{"compound": "MoO(C2H4)Cl2 adsorbed on Mo(110)", "method": "rev-vdW-DF2", "d(Mo–C) in the adsorbate [angstrom]": 2.33, "C–C bond length in the adsorbate [angstrom]": 1.49, "d(Mo–H) in the adsorbate [angstrom]": 2.00, "longest intra-adsorbate Mo-Cl bond length [angstrom]": 2.58, "d(Mo–O) in the adsorbate [angstrom]": 2.12}